{"formula": "gaseous GeCl3(acac)", "case": "name: (acetylacetonato)trichlorogermane", "xc": "ωB97M-V without VV10//ωB97X-D3(BJ)", "permanent electric dipole moment [D]": 7.21}
{"formula": "gaseous MoCpBr2", "case": "name: dibromo(cyclopentadienyl)molybdenum", "xc": "ωB97M-V without VV10//ωB97X-D3(BJ)", "permanent electric dipole moment [D]": 6.36}